Relaxed structures from a DFT study of B at the coincidence interface of Cu(111) with β-Si3N4(0001)

They can include metastable forms and reference structures, such as a clean host or a free molecule. Learned potentials proposed many of the starting structures, and made any amorphous part.

A slab (BCu60N32Si24), relaxed in r2SCAN with the first 23 atoms held:
117
Lattice="7.5849 0 0 -3.7924 6.5687 0 0 0 37.65" pbc="T T F"
N 2.398 0.211 15.464
N 6.218 1.977 15.464
Si 0.215 2.674 15.516
N 0.006 4.386 15.549
N 2.779 4.402 15.464
Si -1.581 5.061 15.516
Si 1.384 5.423 15.516
Si 2.376 1.151 16.909
Si 5.415 1.488 16.909
N 1.024 2.183 16.947
N 3.798 2.197 16.91
Si 3.604 3.951 16.909
N -2.411 4.607 16.947
N 1.406 6.37 16.947
Cu 0.073 2.856 18.585
Cu -1.353 5.094 18.585
Cu 1.298 5.21 18.585
Cu 3.698 0.677 18.944
Cu 5.165 2.87 18.944
Cu 2.532 3.043 18.944
Cu 1.276 0.68 18.962
Cu 6.373 0.77 18.962
Cu 3.747 5.14 18.962
N -1.241 4.433 5.816
B -0.325 3.537 5.852
N 1.623 0.484 6.737
N 3.439 4.9 6.745
Si -2.379 5.32 6.736
Si 2.151 6.032 6.746
N 6.394 1.167 6.813
Si 0.384 1.807 6.759
N 3.807 2.187 7.993
Si 2.37 1.213 8.183
Si 5.353 1.419 8.204
Si 3.682 3.919 8.205
N 1.267 6.272 8.241
N 1.058 2.34 8.262
N -2.315 4.561 8.301
N 2.402 0.25 9.628
N 6.198 1.933 9.628
N 2.804 4.379 9.631
Si 0.178 2.69 9.681
N -0.005 4.377 9.742
Si -1.547 5.093 9.701
Si 1.377 5.361 9.679
Si 2.409 1.177 11.108
Si 5.384 1.492 11.111
N 0.997 2.17 11.12
N 3.805 2.198 11.071
Si 3.609 3.917 11.112
N -2.41 4.643 11.133
N 1.423 6.341 11.115
N 2.403 0.229 12.559
N 6.207 1.962 12.558
Si 0.204 2.669 12.587
N 0.004 4.383 12.598
N 2.79 4.392 12.56
Si -1.578 5.074 12.594
Si 1.389 5.411 12.587
Si 2.411 1.169 14.023
Si 5.384 1.507 14.023
N 1.009 2.179 14.031
N 3.8 2.197 14.029
Si 3.601 3.913 14.023
N -2.407 4.622 14.034
N 1.414 6.356 14.03
Cu 0.004 4.385 20.653
Cu -1.216 2.214 20.942
Cu 1.265 2.208 20.925
Cu -2.513 4.381 20.927
Cu 2.493 4.414 20.941
Cu -1.267 6.526 20.94
Cu 1.257 6.565 20.927
Cu 0.004 0.007 20.981
Cu 3.796 2.196 20.958
Cu 0 1.474 23.006
Cu 2.52 1.457 22.987
Cu 5.065 1.468 22.989
Cu -1.253 3.667 22.961
Cu 1.243 3.666 22.956
Cu 3.781 3.666 22.988
Cu -2.529 5.84 23.007
Cu -0.003 5.828 22.959
Cu 2.518 5.847 23.005
Cu 3.789 0.732 25.037
Cu 2.513 2.926 25.035
Cu 5.051 2.933 25.037
Cu 1.25 5.116 25.049
Cu 1.252 0.737 25.062
Cu 6.316 0.733 25.062
Cu -0.005 2.932 25.05
Cu -1.268 5.112 25.051
Cu 3.787 5.121 25.061
Cu 2.516 0.006 27.103
Cu 5.044 0.005 27.111
Cu 7.572 0.008 27.142
Cu 1.25 2.201 27.112
Cu 3.779 2.197 27.096
Cu 6.31 2.2 27.101
Cu -0.013 4.387 27.125
Cu 2.514 4.389 27.1
Cu 5.047 4.389 27.113
Cu 2.494 1.458 29.137
Cu 5.056 1.46 29.137
Cu 3.773 3.678 29.137
Cu -0.019 1.506 29.186
Cu -1.266 3.668 29.186
Cu 1.231 3.67 29.188
Cu -2.515 5.832 29.184
Cu -0.019 5.83 29.186
Cu 2.479 5.828 29.187
Cu 1.244 0.738 31.134
Cu 6.304 0.736 31.136
Cu 3.776 0.78 31.123
Cu 2.549 2.905 31.124
Cu 5.001 2.905 31.123
Cu 3.777 5.12 31.135
